Computed values

When the point defect Va_{O}⁰ (site 1 of 2) in SrYCr2O8 (I-4m2, #119) (36-atom cell) is calculated with GGA-PBEsol (remark: doubtful), the largest local magnetic moment (spin contribution) is 1.640 μB.
When the point defect Cl_{Ge} in pyrite-type GeN2 (1 in 8) is calculated with GGA-PBEsol, the ΔE_sub is 7.22 eV.
We ran GGA-PBEsol on the ZrNi3Ge2 (10-10) surface (P63/mmc, #194) (6.8 Å film) and found that its work function φ is 4.67 eV.
When Zr5Ru (C2/m, #12) is calculated with PET-OMat-S (machine-learned potential), the minimum optical phonon frequency ω_min at the Γ point (imaginary modes negative) is 80.43 1/cm.
When the Sr2Au2PAs (11-20) surface (P-6m2, #187) (8.8 Å film) is calculated with r²SCAN, the valence band maximum below the vacuum level is 3.77 eV.
When As substituting for Bi (site 1 of 2) in monoclinic BaBiO3 (C2/m) (25% As) is calculated with GGA-PBEsol, the computed HOMO-LUMO energy gap ΔE_HL is 0.558 eV.
We ran r²SCAN on Ti2MoAl (P4/mmm, #123) and found that its computed VBM–CBM gap is 0.00 eV.
We ran r²SCAN on the point defect Sb_{Te} (site 1 of 2) in a sheet of Te2As2S (1 in 12) (remark: doubtful: it includes the strain energy of another functional's geometry) and found that its ΔE_sub is 0.65 eV.
We ran HSE on the HgZnSe2 (110) surface (I-42d, #122) (4.2 Å film) and found that its computed VBM–CBM gap is 2.52 eV.
When the point defect Ga_{V} (next to 6 Se) in Hf3V2Se9Te (P3m1, #156) (1 in 6) is calculated with PET-OMat-S (machine-learned potential) (remark: doubtful: it includes the strain energy of another functional's geometry), the ΔE_sub is 0.99 eV.
When the point defect Zn_{Mg}⁰ (site 1 of 2) in Mg2CdZn5O8 (P3m1, #156) (48-atom cell, from the pure elements) is calculated with DFT-LDA (remark: doubtful: it includes the strain energy of another functional's geometry), the energy of formation is 2.13 eV.
We ran SG4 on the point defect Va_{Sc}⁰ (15-fold site) in Sc2Ru12P7 (P-6, #174) (42-atom cell, from the pure elements) (remark: doubtful: it includes the strain energy of another functional's geometry) and found that its energy of formation is 5.18 eV.